DFT results

Ca2PbI6 [P-31m]
functional: HSE06+D3
atomic volume: 43 Å3/atom

monoclinic RuSe₄ [C2/m, monoclinic], under biaxial strain of -1.5% in the (001) plane
functional: OFR2
density of electronic states g(E) within roughly 0.2 eV on either side of the Fermi level: 0.310 states/eV per atom

rhombohedral VSiC₂ [R3m, rhombohedral]
functional: r2SCAN-L
E_form: 0.0 eV atom⁻¹

tetragonal TaCs₃O₄ [I4̄2m, tetragonal]
functional: rSCAN
E_form: -2.4 eV atom⁻¹

orthorhombic Pt₃Cu₂IrMo₂ [Pmm2, orthorhombic]
functional: vdW-DF-C09
density of electronic states g(E) within roughly 0.2 eV on either side of the Fermi level: 0.887 states/eV per atom

monoclinic VZrSe₄ [P2/m, monoclinic]
functional: rev-vdW-DF2
E_form: -1.0 eV atom⁻¹

delafossite CuLaO₂, under biaxial strain of +0.8% in the (101̄0) plane
functional: r2SCAN+D4
ΔE vs. the undeformed cell: 1.371 meV/atom
average in-plane stress (tensile positive): 1.522 GPa

orthorhombic Ga₂Ti [Cmmm, orthorhombic], +1.2% axial strain in the [010] direction
functional: PBEsol
atomic volume: 15 Å3/atom

cubic RuKO₃ [Pm3̄m, cubic]
functional: RPA@r2SCAN
E_form: -1.2 eV atom⁻¹

orthorhombic In₄N₂PSb [Amm2, orthorhombic]
functional: TM
remark: doubtful: it includes the strain energy of another functional's geometry
E_form: 0.2 eV atom⁻¹

tetragonal Ti₅HfSi₄ [P4/m, tetragonal]
functional: PBEsol
E_form: -0.8 eV atom⁻¹

AgIn3As2Te2 [P-4m2]
functional: PBEsol
remark: without LO-TO splitting
highest-frequency Γ mode without LO–TO splitting: 209 1/cm

monoclinic Ge₆SnS₃Se₄ [Cm, monoclinic]
functional: MACE-MPA-0 (machine-learned potential)
E_form: -0.2 eV atom⁻¹

cubic Co₃BSn [Pm3̄m, cubic]
functional: LAK
density of electronic states g(E) within roughly 0.2 eV on either side of the Fermi level: 0.745 states/eV per atom

Ga3Al5N7P [P3m1]
functional: vdW-DF2
atomic volume: 13 Å3/atom

tetragonal Ga₂AgRh₄Fe [P4/mmm, tetragonal]
functional: PBEsol
E_form: -0.3 eV atom⁻¹